r²SCAN predicts that monoclinic RhYAs (P21/m, no. 11) has a mean atomic volume of 18.4 A^3/atom.
r²SCAN predicts that CaCu5-type Cu5La has a mean atomic volume of 15.5 A^3/atom.
r²SCAN predicts that tetragonal Mn2CrTi (P4/mmm, no. 123) has a mean atomic volume of 14.3 A^3/atom.
r²SCAN gives Sr5Ag2Ga (I4/mcm) a mean atomic volume of 35.4 A^3/atom.